First-principles data

| formula | symmetry | functional | conduction-band effective mass [mₑ] |
|---|---|---|---|
| strontium silver selenide SrAg2Se2 | #164 | r2SCAN+rVV10 | 0.15 |
| dysprosium yttrium nitride DyYN2 | #123 | r²SCAN | 0.20 |